First-principles data

[DFT (PBEsol)] NbVB4 [Immm]: E_f = -0.76 eV atom⁻¹
[PET-MAD-S 1.6 (machine-learned potential)] HfSeTe [P3m1], free-standing 2D crystal, 1 layer (remark: doubtful: it includes the strain energy of another functional's geometry): E_f = -1.24 eV atom⁻¹
[MS2] ordered KTa₀.₅Nb₀.₅O₃ [Fm3̄m] (remark: doubtful: it includes the strain energy of another functional's geometry): E_f = -2.63 eV atom⁻¹
[PW91] SiAl₂ [P3̄m1]: E_f = 0.17 eV atom⁻¹
[DFT (PBEsol)] TaVWN₃ [P6̄]: E_f = -1.01 eV atom⁻¹
[SevenNet-l3i5 (machine-learned potential)] Ta₉FeCoS₆ [P6̄]: E_f = -0.76 eV atom⁻¹
[DFT (r2SCAN)] TaNbC [P3m1]: E_f = -0.68 eV atom⁻¹
[PBE+D3(BJ)] WTiMoS6 [Cm], sheet, 1 layer: E_f = -0.94 eV atom⁻¹